Q: What does r2SCAN with spin–orbit coupling + Boltzmann transport with a constant mean free path give for BaMg4Si3 (space group P4/mmm) (r2SCAN structure) (remark: the same calculation in r2SCAN missed its lab check)?
A: The ordinary weak-field Hall coefficient at 295 K (negative if electron-like) (field along a) is 107 ×10⁻¹⁰ m³/C, the ordinary weak-field Hall coefficient at 295 K (negative if electron-like) (field along c) is -27.8 ×10⁻¹⁰ m³/C and the ordinary weak-field Hall coefficient at 295 K (negative if electron-like) (averaged over directions) is 62.1 ×10⁻¹⁰ m³/C.

Q: What does r2SCAN + Boltzmann transport with a constant relaxation time give for MoAl5 (space group No. 182) (r²SCAN geometry) (remark: this method missed its lab check on Hall coefficients for a constant mean free path; a component's sign depends on the scattering that is assumed)?
A: The ordinary weak-field Hall coefficient at 295 K (negative if electron-like) (field along a) is -4.00 ×10⁻¹⁰ m³/C, the ordinary weak-field Hall coefficient at 295 K (negative if electron-like) (field along c) is -1.93 ×10⁻¹⁰ m³/C and the ordinary weak-field Hall coefficient at 295 K (negative if electron-like) (averaged over directions) is -3.31 ×10⁻¹⁰ m³/C.

Task: estimate the r2SCAN + Boltzmann transport with a constant mean free path result for Nb3B4 (space group Immm) (r2SCAN structure, axes a < b < c) (remark: this method missed its lab check).
Answer: ordinary weak-field Hall coefficient at 295 K (negative if electron-like) (field along a) -2.55 ×10⁻¹⁰ m³/C, ordinary weak-field Hall coefficient at 295 K (negative if electron-like) (field along b) -0.076 ×10⁻¹⁰ m³/C, ordinary weak-field Hall coefficient at 295 K (negative if electron-like) (field along c) -1.30 ×10⁻¹⁰ m³/C and ordinary weak-field Hall coefficient at 295 K (negative if electron-like) (averaged over directions) -1.31 ×10⁻¹⁰ m³/C

Q: What does HSE06 + Boltzmann transport with a constant mean free path give for BaZnPb (space group No. 194) (r²SCAN geometry) (remark: the same calculation in r2SCAN missed its lab check; its Fermi surface is small, so slight doping could change this greatly; a component's sign depends on the scattering that is assumed; so anisotropic that a polycrystal's value can lie far from the mean)?
A: The ordinary weak-field Hall coefficient at 295 K (negative if electron-like) (field along a) is -68.7 ×10⁻¹⁰ m³/C, the ordinary weak-field Hall coefficient at 295 K (negative if electron-like) (field along c) is -69.0 ×10⁻¹⁰ m³/C and the ordinary weak-field Hall coefficient at 295 K (negative if electron-like) (averaged over directions) is -68.8 ×10⁻¹⁰ m³/C.

Q: What does r2SCAN + Boltzmann transport with a constant relaxation time give for LaPd2Sb2 (space group No. 129) (r²SCAN geometry) (remark: this method missed its lab check on Hall coefficients for a constant mean free path)?
A: The ordinary weak-field Hall coefficient at 295 K (negative if electron-like) (field along a) is 6.65 ×10⁻¹⁰ m³/C, the ordinary weak-field Hall coefficient at 295 K (negative if electron-like) (field along c) is -1.99 ×10⁻¹⁰ m³/C and the ordinary weak-field Hall coefficient at 295 K (negative if electron-like) (averaged over directions) is 3.77 ×10⁻¹⁰ m³/C.

Task: estimate the LAK + Boltzmann transport with a constant mean free path result for A15 Nb3Os (space group No. 223) (r²SCAN geometry) (remark: the same calculation in r2SCAN missed its lab check).
Answer: ordinary weak-field Hall coefficient at 295 K (negative if electron-like) 0.353 ×10⁻¹⁰ m³/C

Task: estimate the LAK + Boltzmann transport with a constant relaxation time result for Au2PbP2 (space group Cmcm) (r2SCAN structure, axes a < c < b) (remark: the same calculation in r2SCAN missed its lab check on Hall coefficients for a constant mean free path).
Answer: ordinary weak-field Hall coefficient at 295 K (negative if electron-like) (field along a) 3.91 ×10⁻¹⁰ m³/C, ordinary weak-field Hall coefficient at 295 K (negative if electron-like) (field along b) -1.60 ×10⁻¹⁰ m³/C, ordinary weak-field Hall coefficient at 295 K (negative if electron-like) (field along c) 0.182 ×10⁻¹⁰ m³/C and ordinary weak-field Hall coefficient at 295 K (negative if electron-like) (averaged over directions) 0.832 ×10⁻¹⁰ m³/C

Task: estimate the PBEsol + Boltzmann transport with a constant relaxation time result for Mg2TiIr5B2 (space group No. 127) (r²SCAN geometry) (remark: the same calculation in r2SCAN missed its lab check on Hall coefficients for a constant mean free path; the mean Hall coefficient's sign depends on the scattering that is assumed; so anisotropic that a polycrystal's value can lie far from the mean).
Answer: ordinary weak-field Hall coefficient at 295 K (negative if electron-like) (field along a) 4.36 ×10⁻¹⁰ m³/C, ordinary weak-field Hall coefficient at 295 K (negative if electron-like) (field along c) -12.2 ×10⁻¹⁰ m³/C and ordinary weak-field Hall coefficient at 295 K (negative if electron-like) (averaged over directions) -1.16 ×10⁻¹⁰ m³/C

Task: estimate the HSE06 + Boltzmann transport with a constant relaxation time result for hcp Re (space group P63/mmc) (r2SCAN structure) (remark: the same calculation in r2SCAN missed its lab check on Hall coefficients for a constant mean free path; the lattice has imaginary phonons at 295 K in one or more functionals).
Answer: ordinary weak-field Hall coefficient at 295 K (negative if electron-like) (field along a) 0.959 ×10⁻¹⁰ m³/C, ordinary weak-field Hall coefficient at 295 K (negative if electron-like) (field along c) 2.17 ×10⁻¹⁰ m³/C and ordinary weak-field Hall coefficient at 295 K (negative if electron-like) (averaged over directions) 1.36 ×10⁻¹⁰ m³/C

Task: estimate the PBEsol + Boltzmann transport with a constant relaxation time result for Y5Si3C (space group No. 193) (r²SCAN geometry) (remark: the same calculation in r2SCAN missed its lab check on Hall coefficients for a constant mean free path; so anisotropic that a polycrystal's value can lie far from the mean).
Answer: ordinary weak-field Hall coefficient at 295 K (negative if electron-like) (field along a) 10.1 ×10⁻¹⁰ m³/C, ordinary weak-field Hall coefficient at 295 K (negative if electron-like) (field along c) -5.53 ×10⁻¹⁰ m³/C and ordinary weak-field Hall coefficient at 295 K (negative if electron-like) (averaged over directions) 4.87 ×10⁻¹⁰ m³/C

Task: estimate the HSE06 + Boltzmann transport with a constant mean free path result for Pd5B2 (space group C2/c) (r2SCAN structure, axes b < c < a) (remark: the same calculation in r2SCAN missed its lab check; a component's sign depends on the scattering that is assumed).
Answer: ordinary weak-field Hall coefficient at 295 K (negative if electron-like) (averaged over directions) 1.02 ×10⁻¹⁰ m³/C

Task: estimate the PBEsol + Boltzmann transport with electron-phonon scattering result for LaMg3 (space group No. 225) (remark: the same calculation in r2SCAN missed its lab check on Hall coefficients for a constant mean free path).
Answer: ordinary weak-field Hall coefficient at 295 K (negative if electron-like) -3.82 ×10⁻¹⁰ m³/C and phonon-limited Hall mobility at 295 K 19 cm²/(V s)

Task: estimate the LAK + Boltzmann transport with a constant mean free path result for breithauptite (nickel monoantimonide) (space group No. 194) (r²SCAN geometry) (remark: the same calculation in r2SCAN missed its lab check; the mean Hall coefficient's sign depends on the scattering that is assumed).
Answer: ordinary weak-field Hall coefficient at 295 K (negative if electron-like) (field along a) 0.930 ×10⁻¹⁰ m³/C, ordinary weak-field Hall coefficient at 295 K (negative if electron-like) (field along c) -0.820 ×10⁻¹⁰ m³/C and ordinary weak-field Hall coefficient at 295 K (negative if electron-like) (averaged over directions) 0.346 ×10⁻¹⁰ m³/C

Q: What does r2SCAN with spin–orbit coupling + Boltzmann transport with a constant relaxation time give for Ag3Sb (space group No. 59) (relaxed using the r2SCAN functional, a the shortest axis and b the longest) (remark: the same calculation in r2SCAN missed its lab check on Hall coefficients for a constant mean free path; a component's sign depends on the scattering that is assumed)?
A: The ordinary weak-field Hall coefficient at 295 K (negative if electron-like) (field along a) is -26.9 ×10⁻¹⁰ m³/C, the ordinary weak-field Hall coefficient at 295 K (negative if electron-like) (field along b) is -2.08 ×10⁻¹⁰ m³/C, the ordinary weak-field Hall coefficient at 295 K (negative if electron-like) (field along c) is -9.15 ×10⁻¹⁰ m³/C and the ordinary weak-field Hall coefficient at 295 K (negative if electron-like) (averaged over directions) is -12.7 ×10⁻¹⁰ m³/C.

Task: estimate the r2SCAN with spin–orbit coupling + Boltzmann transport with a constant mean free path result for Hg (space group R-3m) (r2SCAN structure) (remark: the same calculation in r2SCAN missed its lab check; the lattice has imaginary phonons at 295 K in one or more functionals).
Answer: ordinary weak-field Hall coefficient at 295 K (negative if electron-like) (field along a) -0.941 ×10⁻¹⁰ m³/C, ordinary weak-field Hall coefficient at 295 K (negative if electron-like) (field along c) -0.724 ×10⁻¹⁰ m³/C and ordinary weak-field Hall coefficient at 295 K (negative if electron-like) (averaged over directions) -0.869 ×10⁻¹⁰ m³/C

Task: estimate the r2SCAN with spin–orbit coupling + Boltzmann transport with a constant relaxation time result for SrIn3 (space group No. 194) (r²SCAN geometry) (remark: the same calculation in r2SCAN missed its lab check on Hall coefficients for a constant mean free path).
Answer: ordinary weak-field Hall coefficient at 295 K (negative if electron-like) (field along a) 0.739 ×10⁻¹⁰ m³/C, ordinary weak-field Hall coefficient at 295 K (negative if electron-like) (field along c) 5.53 ×10⁻¹⁰ m³/C and ordinary weak-field Hall coefficient at 295 K (negative if electron-like) (averaged over directions) 2.34 ×10⁻¹⁰ m³/C

Q: What does HSE06 + Boltzmann transport with a constant mean free path give for I (elemental iodine) (space group No. 71) (relaxed using the r2SCAN functional, a the shortest axis and c the longest) (remark: the same calculation in r2SCAN missed its lab check; without dispersion, so weakly bound layers or chains may lie too far apart; the lattice has imaginary phonons at 295 K in one or more functionals; a component's sign depends on the scattering that is assumed; so anisotropic that a polycrystal's value can lie far from the mean; numerically unsure, as it hardly conducts in one direction)?
A: The ordinary weak-field Hall coefficient at 295 K (negative if electron-like) (field along a) is 13.5 ×10⁻¹⁰ m³/C, the ordinary weak-field Hall coefficient at 295 K (negative if electron-like) (field along b) is -0.310 ×10⁻¹⁰ m³/C, the ordinary weak-field Hall coefficient at 295 K (negative if electron-like) (field along c) is 2.48 ×10⁻¹⁰ m³/C and the ordinary weak-field Hall coefficient at 295 K (negative if electron-like) (averaged over directions) is 5.22 ×10⁻¹⁰ m³/C.

Task: estimate the HSE06 + Boltzmann transport with a constant relaxation time result for Ta6S (space group No. 2) (relaxed using the r2SCAN functional, a the shortest axis and b the longest) (remark: the same calculation in r2SCAN missed its lab check on Hall coefficients for a constant mean free path; the mean Hall coefficient's sign depends on the scattering that is assumed).
Answer: ordinary weak-field Hall coefficient at 295 K (negative if electron-like) (averaged over directions) -8.55 ×10⁻¹⁰ m³/C

Task: estimate the r2SCAN + Boltzmann transport with electron-phonon scattering result for hcp Ca (space group P63/mmc) (remark: this method missed its lab check on Hall coefficients for a constant mean free path; the functionals disagree on the Hall coefficient's sign).
Answer: ordinary weak-field Hall coefficient at 295 K (negative if electron-like) (field along a) -0.708 ×10⁻¹⁰ m³/C, ordinary weak-field Hall coefficient at 295 K (negative if electron-like) (field along c) 0.045 ×10⁻¹⁰ m³/C, ordinary weak-field Hall coefficient at 295 K (negative if electron-like) (averaged over directions) -0.457 ×10⁻¹⁰ m³/C and phonon-limited Hall mobility at 295 K (from the means over directions) 5.7 cm²/(V s)

Q: What does PBEsol + Boltzmann transport with a constant mean free path give for BaPtGe3 (space group I4mm) (r2SCAN structure) (remark: the same calculation in r2SCAN missed its lab check; a component's sign depends on the scattering that is assumed)?
A: The ordinary weak-field Hall coefficient at 295 K (negative if electron-like) (field along a) is 0.127 ×10⁻¹⁰ m³/C, the ordinary weak-field Hall coefficient at 295 K (negative if electron-like) (field along c) is 4.39 ×10⁻¹⁰ m³/C and the ordinary weak-field Hall coefficient at 295 K (negative if electron-like) (averaged over directions) is 1.55 ×10⁻¹⁰ m³/C.

Q: What does HSE06 + Boltzmann transport with a constant relaxation time give for α-ditantalum carbide (space group No. 164) (r²SCAN geometry) (remark: the same calculation in r2SCAN missed its lab check on Hall coefficients for a constant mean free path)?
A: The ordinary weak-field Hall coefficient at 295 K (negative if electron-like) (field along a) is -22.4 ×10⁻¹⁰ m³/C, the ordinary weak-field Hall coefficient at 295 K (negative if electron-like) (field along c) is -15.3 ×10⁻¹⁰ m³/C and the ordinary weak-field Hall coefficient at 295 K (negative if electron-like) (averaged over directions) is -20.0 ×10⁻¹⁰ m³/C.

Task: estimate the LAK + Boltzmann transport with a constant relaxation time result for YVB4 (space group Pbam) (r2SCAN structure, axes c < a < b) (remark: the same calculation in r2SCAN missed its lab check on Hall coefficients for a constant mean free path; so anisotropic that a polycrystal's value can lie far from the mean).
Answer: ordinary weak-field Hall coefficient at 295 K (negative if electron-like) (field along a) -29.3 ×10⁻¹⁰ m³/C, ordinary weak-field Hall coefficient at 295 K (negative if electron-like) (field along b) -22.7 ×10⁻¹⁰ m³/C, ordinary weak-field Hall coefficient at 295 K (negative if electron-like) (field along c) 12.5 ×10⁻¹⁰ m³/C and ordinary weak-field Hall coefficient at 295 K (negative if electron-like) (averaged over directions) -13.2 ×10⁻¹⁰ m³/C

Q: What does PBEsol + Boltzmann transport with electron-phonon scattering give for 1T-rhodium ditelluride (space group No. 164) (remark: the same calculation in r2SCAN missed its lab check on Hall coefficients for a constant mean free path; without dispersion, so weakly bound layers or chains may lie too far apart; may not be converged)?
A: The ordinary weak-field Hall coefficient at 295 K (negative if electron-like) (field along a) is 0.241 ×10⁻¹⁰ m³/C, the ordinary weak-field Hall coefficient at 295 K (negative if electron-like) (field along c) is 0.473 ×10⁻¹⁰ m³/C, the ordinary weak-field Hall coefficient at 295 K (negative if electron-like) (averaged over directions) is 0.318 ×10⁻¹⁰ m³/C and the phonon-limited Hall mobility at 295 K (from the means over directions) is 1.2 cm²/(V s).

Q: What does RPBE + Boltzmann transport with electron-phonon scattering give for ScAu2 (space group No. 139) (remark: the same calculation in r2SCAN missed its lab check on Hall coefficients for a constant mean free path)?
A: The ordinary weak-field Hall coefficient at 295 K (negative if electron-like) (field along a) is -1.78 ×10⁻¹⁰ m³/C, the ordinary weak-field Hall coefficient at 295 K (negative if electron-like) (field along c) is 2.85 ×10⁻¹⁰ m³/C and the ordinary weak-field Hall coefficient at 295 K (negative if electron-like) (averaged over directions) is -0.240 ×10⁻¹⁰ m³/C.